DFT results

Q: What does r²SCAN give for wurtzite CdO (P63mc) (+2% uniaxial strain along [11-20])?
A: The lowest ω_opt(Γ) (< 0 if imaginary) is 60.08 1/cm.

Q: What does r2SCAN+D3(BJ) give for PbH3Br (Cmc2_1)?
A: The lowest ω_opt(Γ) (< 0 if imaginary) is 24.19 1/cm.